Ti (P63/mmc, hexagonal), Ti-site Cr at the energy barrier top for 1/3[-12-10] shear on (10-10) by DFT-r2SCAN (remark: not checked against measurements; this method probably overstates the magnetism) → segregation energy at the site closest to the fault plane (negative = bound) -0.274 eV
SZn (F-43m, cubic), Zn-site Ag at the (111) ISF, charge state -1 by PBEsol on r²SCAN geometries (remark: not checked against measurements) → dopant segregation energy at the site closest to the fault plane, taken from the side of the polar fault with the lower dopant energy, negative values meaning segregation is favored 0.010 eV, dopant segregation energy at the most favorable site near the fault, taken from the side of the polar fault with the lower dopant energy, negative values meaning segregation is favored -0.005 eV
Au (Fm-3m, cubic), Si substituting for Au at the (111) coherent twin boundary by PBEsol on rescaled r²SCAN geometries (VASP) (remark: not checked against measurements) → segregation energy at the site closest to the fault plane (negative = bound) -0.038 eV
GaSb (F-43m, cubic), oxygen on an antimony site at an antiphase domain boundary lying on (110), charge state +1 by HSE06 on r²SCAN geometries (VASP) (remark: not checked against measurements; the charge may not stay on the guest; may be too low, as whole planes slid) → segregation energy at the site closest to the fault plane (negative = bound) 0.406 eV, segregation energy at the lowest-energy site near the fault (negative = bound) -0.072 eV
Mo substituting for one Al atom at a depth of 2.9 Å in Al-terminated NiAl(100) by RPBE on rescaled rev-vdW-DF2 geometries (remark: the same calculation in rev-vdW-DF2 missed its lab check on pure metals) → segregation energy relative to the equivalent site 5.7 Å below the surface (negative if this site is favored) -0.20 eV
Pt (Fm-3m, cubic), Pt-site Pd at the energy barrier top for 1/6[11-2] shear on (111) by RPBE on r²SCAN geometries (remark: not checked against measurements) → segregation energy at the site closest to the fault plane (negative = bound) -0.009 eV, segregation energy at the lowest-energy site near the fault (negative = bound) -0.012 eV